MnMg2F6 in P42/mnm; r2SCAN (remark: the magnetic order is undecided); magnetization M: 0.56 Bohr magnetons per atom
cobalt thiogallate in I-4; r2SCAN; magnetization M: 0.00 Bohr magnetons per atom
Ru2RbO4F3 in C2; r²SCAN+rVV10; magnetization M: 0.00 Bohr magnetons per atom
LiKSi2O5 in P21; PBE; magnetization M: 0.00 Bohr magnetons per atom
barium zirconium borate in R-3c; r2SCAN; magnetization M: 0.00 Bohr magnetons per atom
HfGeS3 in Pnma; r²SCAN+rVV10; magnetization M: 0.00 Bohr magnetons per atom
LiMoF4 in Cmmm; r²SCAN+U (remark: the magnetic order is undecided); magnetization M: 0.50 Bohr magnetons per atom
MgCaSe2 in P3m1; HSE06; magnetization M: 0.00 Bohr magnetons per atom
Fr2Sr2BiAs in P4mm; r²SCAN+rVV10; magnetization M: 0.00 Bohr magnetons per atom
silver bismuth sulfide in R-3m; HSE06; magnetization M: 0.00 Bohr magnetons per atom
RuCsO3 in P-6m2; r2SCAN; magnetization M: 0.00 Bohr magnetons per atom
TaOsNa2O6 in C2/m; r2SCAN; magnetization M: 0.00 Bohr magnetons per atom